| Formula | Symmetry | Theory | Direct optical absorption onset E_onset at 1 μm⁻¹ [eV] | Calculated E_onset − Eg [eV] | Direct optical absorption onset E_onset at 10 μm⁻¹ [eV] | Direct absorption coefficient at 589 nm [per μm] | Ideal PCE at 0.5 μm absorber thickness (direct transitions only) [%] |
|---|---|---|---|---|---|---|---|
| Cs2MnI2Cl2 | C2/m | r2SCAN+U+rVV10 shifted to the HSE06 gap | 4.75 | 0.27 | 5.24 | 0.00 | 0.0 |
| orthorhombic Al2 H6 K2 O7 | Aea2 | r2SCAN shifted to the HSE06 gap | 6.89 | 0.49 | 7.63 | 0.00 | 0.0 |
| monoclinic F2 Fe1 Nb1 Ni1 O4 | Pm | r2SCAN+U shifted to the HSE06 gap | 3.49 | 0.21 | 3.97 | 0.00 | 1.5 |
| rhombohedral Ba2 Mn1 O6 Ti1 | R-3m | r2SCAN+U shifted to the HSE06 gap | 3.17 | 0.17 | 3.43 | 0.00 | 3.1 |
| orthorhombic Cu1 F8 Sr1 Zn2 | Cmmm | r2SCAN shifted to the HSE06 gap | 6.35 | 1.92 | 6.71 | 0.00 | 0.0 |
| monoclinic Cl1 Hg1 O4 Tc1 | C2/m | r2SCAN+rVV10 shifted to the HSE06 gap | 3.86 | 0.16 | 4.26 | 0.00 | 0.1 |
| monoclinic Ca4 Fe1 Ga3 O10 | P21/c | r2SCAN+U shifted to the HSE06 gap | 3.73 | 0.05 | 4.68 | 0.00 | 0.3 |
| triclinic calcium metaborate tetrahydrate | P-1 | r2SCAN+rVV10 shifted to the HSE06 gap | 8.23 | 0.97 | 8.92 | 0.00 | 0.0 |
| C16H13N3O5 | P21 | r2SCAN+rVV10 shifted to the HSE06 gap | 3.10 | 0.03 | 3.48 | 0.00 | 3.3 |
| triclinic Hf2 N2 O1 | P1 | r2SCAN shifted to the HSE06 gap | 3.69 | 0.61 | 4.15 | 0.00 | 1.0 |
| triclinic CaMn2Cm2Ti2O12 | P1 | r2SCAN+U shifted to the HSE06 gap | 3.19 | 0.18 | 3.65 | 0.00 | 2.9 |
| orthorhombic Bi24 O41 V2 | P222 | r2SCAN shifted to the HSE06 gap | 3.31 | 0.51 | 4.07 | 0.00 | 2.4 |
| orthorhombic Cu1 K1 S1 | Pnma | r2SCAN+rVV10 shifted to the HSE06 gap | 2.98 | 0.04 | 3.14 | 0.00 | 4.8 |
| C17H14ClN3O4 | C2/c | r2SCAN+rVV10 shifted to the HSE06 gap | 3.80 | 0.06 | 4.13 | 0.00 | 0.3 |
| monoclinic Ag2 Br1 Cl2 Cs1 | P21/m | r2SCAN+rVV10 shifted to the HSE06 gap | 3.39 | 0.09 | 4.23 | 0.00 | 1.8 |
| Ca4Bi2O9 | P-3c1 | r2SCAN shifted to the HSE06 gap | 3.26 | 0.12 | 3.67 | 0.00 | 2.3 |
| monoclinic C3 La2 N6 | C2/m | r2SCAN shifted to the HSE06 gap | 3.84 | 0.04 | 4.69 | 0.00 | 0.2 |
| rhombohedral Bi1 Br6 Cs1 Tl2 | R3 | r2SCAN+rVV10 shifted to the HSE06 gap | 3.90 | 0.09 | 4.22 | 0.00 | 0.1 |
| trigonal Cs3 F9 Mn2 Sr1 | P-3m1 | r2SCAN+U shifted to the HSE06 gap | 6.83 | 0.98 | 7.73 | 0.00 | 0.0 |
| monoclinic C4H4ClNOS | P21/c | r2SCAN+rVV10 shifted to the HSE06 gap | 4.30 | 0.14 | 4.33 | 0.00 | 0.0 |
| CaMnOSe | Cmc21 | r2SCAN shifted to the HSE06 gap | 3.36 | 0.11 | 3.61 | 0.00 | 2.0 |
| tetragonal Cs1 Ga1 H4 | P42/nmc | r2SCAN shifted to the HSE06 gap | 5.96 | 0.22 | 6.09 | 0.00 | 0.0 |
| orthorhombic Cl1 Cs1 I2 Li2 | Cmcm | r2SCAN+rVV10 shifted to the HSE06 gap | 5.38 | 0.25 | 5.93 | 0.00 | 0.0 |
| tetragonal Cl2 I2 Mg1 Rb2 | I4/mmm | r2SCAN+rVV10 shifted to the HSE06 gap | 4.85 | 0.20 | 6.07 | 0.00 | 0.0 |